Calculated properties

We ran r2SCAN with HSE06 band edges on a missing O atom in barium calcium tungsten oxide (I4/m) (Wyckoff site 4e at 0, 0, 0.27, growth conditions giving the lowest defect formation energy) (remark: further charges may be stable) and found that its charge-state +2 formation energy (E<sub>F</sub> at the VB maximum) is -5.75 eV, its charge-state +1 formation energy (E<sub>F</sub> at the VB maximum) is -2.27 eV and its charge-state 0 formation energy (E<sub>F</sub> at the VB maximum) is 1.95 eV.

We ran r2SCAN on FeNbAs (Pnma) and found that its cell volume per atom is 14.7 A^3/atom.

We ran HSE06 on the (001) surface of Rb2Gd4Cu4S9 (C2/m) (ending in RbCuS over S, from the bulk band edges) and found that its VBM depth below vacuum is 4.65 eV.

When a (110) slab of nickel orthovanadate (Cmce) (O termination above a half-occupied layer of O and NiVO, from the bulk band edges) is calculated with r2SCAN+U, the VBM depth below vacuum is 7.86 eV.